{"formula": "Rh3Mn2La", "sg": "P6/mmm", "case": "neutral vacant manganese site, 36 atoms per supercell", "xc": "r²SCAN+rVV10", "DOS near E_F (about ±0.4 eV) [states/eV per atom]": 0.708, "near-E_F spin polarization [%]": 8.67, "net spin magnetization integrated over the cell [Bohr magnetons]": 41.77, "largest on-site spin moment [Bohr magnetons]": 3.774}
{"formula": "BiNa6K6Sb3", "sg": "Cm", "xc": "hybrid DFT (HSE06)", "calculated energy gap [eV]": 0.76}
{"formula": "NiCuIn4", "sg": "P4/mmm", "case": "(101) surface, 7.1 Å film", "xc": "DFT (r2SCAN)", "work function φ [eV]": 4.21}
{"formula": "BP", "sg": "P4_2/mnm", "experimental value": "BP (F-43m): bulk modulus 172 GPa", "xc": "PET-MAD-S 1.6 (machine-learned potential)", "compression modulus [GPa]": 157}
{"formula": "Pb4S2SeTe", "sg": "C2", "case": "neutral Te-on-Pb antisite (next to 3 S, 1 Se and 2 Te), 32-atom cell", "xc": "hybrid DFT (HSE06)", "calculated largest energy gap near the Fermi level [eV]": 0.710, "calculated HOMO-LUMO energy gap ΔE_HL [eV]": 0.710}
{"formula": "CdGeTeO6", "sg": "P312", "case": "neutral Cd interstitial, 27-atom cell, from the pure elements", "xc": "MACE-MPA-0 (machine-learned potential)", "E_form [eV]": 2.12}
{"formula": "Ca2Pd3AuSi4", "sg": "P-4m2", "case": "neutral Pd vacancy (site 1 of 3), 40-atom cell, from the pure elements", "xc": "SevenNet-l3i5 (machine-learned potential)", "E_form [eV]": 1.88}
{"formula": "Y5Ge3C", "sg": "P6_3/mcm", "case": "silicon at the germanium position, sublattice concentration 1/12", "xc": "hybrid DFT (HSE06)", "DOS near E_F (about ±0.4 eV) [states/eV per atom]": 0.415}